Computed values

| Compound | Method | Remark | Hole barrier from the first layer into the second [eV] |
|---|---|---|---|
| In0.125Ga0.875N/In0.375Al0.625N interface grown on ZnO(10−10) | HSE06+SOC | this method failed a lab check: barrier for holes | 0.129 |